DFT results

S₃Se₃TiZr₂ (P3m1)
functional: r2SCAN+D3(BJ)
remark: without LO-TO splitting
highest phonon wavenumber at q = 0 (without LO–TO splitting): 342 cm⁻¹

HIOTh (R3̄m)
functional: vdW-DF2
calculated Eg: 2.5 eV

Y3Ru2Au (P4/mmm), +3% uniaxial strain along [100], other dimensions held
functional: PBEsol
remark: without LO-TO splitting
highest phonon wavenumber at q = 0 (without LO–TO splitting): 208 cm⁻¹

AlInMgS₃Se (P1)
functional: HSE03
calculated Eg: 3.1 eV

MgAl2Se2S2 (P2)
functional: PET-MAD-S 1.6+D3(BJ) (machine-learned potential)
isotropic aggregate VS: 2.872 km/s
Debye temperature ΘD from the average sound velocity: 334.7 K

Se₄WZn (C2/c)
functional: rVV10
lowest Γ-point phonon frequency excluding acoustic modes (imaginary reported as negative): 22.64 cm⁻¹

InMn (P6/mmm)
functional: PBEsol
density of states within about 0.2 eV of the Fermi energy: 1.046 states/eV per atom
DOS spin polarization near EF: -51.25 %
highest spin moment of any atom: 2.851 Bohr magnetons

HgMg₃Se₃Te (P3m1), -1.2% (112̄0) biaxial strain
functional: PBEsol
lowest Γ-point phonon frequency excluding acoustic modes (imaginary reported as negative): 21.29 cm⁻¹

As₂Ni₂Sr (I4/mmm), -1.5% (100) biaxial strain
functional: HSE06
remark: without LO-TO splitting
highest phonon wavenumber at q = 0 (without LO–TO splitting): 240 cm⁻¹

Rh2AgCu3 (P4/mmm), on the lattice of Rh2AgZn3
functional: AM05
density of states within about 0.2 eV of the Fermi energy: 1.096 states/eV per atom
DOS spin polarization near EF: -14.65 %
highest spin moment of any atom: 0.550 Bohr magnetons

Ba₂Ca₆La₃Sr (I4mm)
functional: r2SCAN
lowest Γ-point phonon frequency excluding acoustic modes (imaginary reported as negative): 44.29 cm⁻¹

Ag₃Pt (Pm3̄m), +2% [001] uniaxial strain
functional: rSCAN
cell volume per atom: 17 Å3/atom